When HfMn6Ge6 [P6/mmm] is calculated with r2SCAN, the net magnetic moment is 0.00 μB/atom.

When BaSm2O4 [Pnma] is calculated with r²SCAN+rVV10, the volume is 16.4 Å³/atom.

When CaHfSb2 [R-3m] is calculated with PBEsol, the mean surface energy of the equilibrium shape is 0.58 J/m², the share of the equilibrium shape on its main form of face is 99 %, the flatness of the equilibrium shape is 1, the elongation of the equilibrium shape is 1.07, the sphericity of the equilibrium shape is 0.81 and the formation energy of a 5 nm particle is -0.613 eV per atom.

When interstitial Mg in Ir3Si5 [P2_1/c, monoclinic] is calculated with the study of a defect (r²SCAN, against HSE06's band edges), the defect's formation energy in mid-gap, under the growth that favours it is 1.61 eV and the interstitial's formation energy in mid-gap, from its element is 1.11 eV.

We ran HSE06 on K3Cu3P2 [R-3m] and found that its calculated least direct gap is 2.09 eV.

When Bi2Ge2Te5 [P-3m1, trigonal] is calculated with HSE06+D3, the calculated least direct gap is 0.61 eV, the calculated band gap with spin-orbit coupling is 0.09 eV, the density is 7.64 g/cm³ and the energy above competing phases is 10 meV/atom. Experiment gives it a density of 7.17 g/cm³ (trigonal, 293 K, calculated from lattice parameters).

We ran r2SCAN on the (211) surface plane of La2Cu5Ga3 [Ibam, orthorhombic] and found that its work function is 3.59 eV.

We ran the study of adsorption in HSE06+D4 (starting from r²SCAN's structures) on the (110) surface plane of magnesium telluride [F-43m, cubic] and found that its adsorption energy of O by HSE06+D4 is 1.03 eV, its adsorption energy of S by HSE06+D4 is 0.22 eV and its adsorption energy of O less that of S by HSE06+D4 is 0.813 eV.

When the (10-10) surface plane of Zr6PtSb2 [P-62m, hexagonal] is calculated with r2SCAN, the surface energy is 1.65 J/m2.

We ran r2SCAN on AuCdSb [F-43m, cubic] and found that its net magnetic moment is 0.00 μB/atom.

We ran PBEsol on the (100) surface plane of Zr4BN3 [Pm-3m, cubic] and found that its surface energy is 1.64 J/m2.

When CaTiO3 [R-3] is calculated with r²SCAN+U (remark: the crystal is unstable), the energy to give off O2 is 9.05 eV per molecule.